Simulation summary

AgZrHf in P4/nmm
functional: r2SCAN
density of electronic states g(E) within roughly 0.4 eV on either side of the Fermi level: 0.884 states/eV per atom

Ca2IrCuN in P4/mmm
functional: r²SCAN+SOC
density of electronic states g(E) within roughly 0.4 eV on either side of the Fermi level: 0.349 states/eV per atom

Sn3Sb2As in I4/mmm, Sn_As^{0}, simulation box of 30 atoms
functional: r2SCAN
density of electronic states g(E) within roughly 0.4 eV on either side of the Fermi level: 0.425 states/eV per atom

GaMgBa in P4/nmm
functional: LDA
density of electronic states g(E) within roughly 0.4 eV on either side of the Fermi level: 0.767 states/eV per atom

Zr3TaCr8 in Cm, Y substituting for Zr (next to 12 Cr, 3 Ta and 1 Zr), 1 in 9
functional: PBEsol
density of electronic states g(E) within roughly 0.4 eV on either side of the Fermi level: 0.771 states/eV per atom

B20 NiSi in P213, Bi substituting for Si, 1 in 16
functional: PBEsol
density of electronic states g(E) within roughly 0.4 eV on either side of the Fermi level: 0.353 states/eV per atom

corundum-type V2O3 in R-3c, In_V, 1 of 16 replaced
functional: MVS
density of electronic states g(E) within roughly 0.4 eV on either side of the Fermi level: 0.598 states/eV per atom
spin polarisation near the Fermi level: 97.16 %
net spin magnetisation per cell: 29.99 Bohr magnetons
highest spin magnetic moment among all atomic sites: 1.887 Bohr magnetons

Al3InN3As in Pm, Te_As, 1 of 4 replaced
functional: r2SCAN
density of electronic states g(E) within roughly 0.4 eV on either side of the Fermi level: 0.091 states/eV per atom

Ti2AlC MAX phase in P63/mmc, Bi substituting for Ti, 1 in 16
functional: r2SCAN
density of electronic states g(E) within roughly 0.4 eV on either side of the Fermi level: 0.390 states/eV per atom

Ti6PdSn in Pm-3, neutral Ti-on-Sn antisite, 32-atom cell
functional: optB88-vdW
density of electronic states g(E) within roughly 0.4 eV on either side of the Fermi level: 1.383 states/eV per atom

Zr3S3Se2Te in P3m1
functional: LDA (VWN)
density of electronic states g(E) within roughly 0.4 eV on either side of the Fermi level: 0.252 states/eV per atom

ZrLa3Sb5 in P6_3/mcm
functional: LDA
density of electronic states g(E) within roughly 0.4 eV on either side of the Fermi level: 0.347 states/eV per atom